Computed values

Calculations on the gas-phase ion-pair formation e⁻ + Fe(CO)3(SMe2) → Fe(CO)2(SMe2)⁻ + CO⁺ + e⁻ with ωB97M-V//ωB97X-D3(BJ) (remark: not checked against measurements; a ground state's spin is unsure; spin-contaminated) yield a thermodynamic energy threshold E_thr at 0 K of 15.02 eV.
With transition-state theory on rev-vdW-DF2//r²SCAN+rVV10, we obtain for tetrakis(dimethylamido)hafnium adsorbed on a full inhibitor layer of butanoic acid (bound by nPrCOOH → C4H7O2* + ½ H2; 6.3 per nm²), less one molecule per cell, on bare Ru(0001) (1.57 nm² cell, gas at 10 Pa) (remark: not checked against measurements; with estimated vibrations) a log10(equilibrium coverage) of the molecularly adsorbed species at 250 °C, as a fraction of sites and with reactions neglected of -11.3.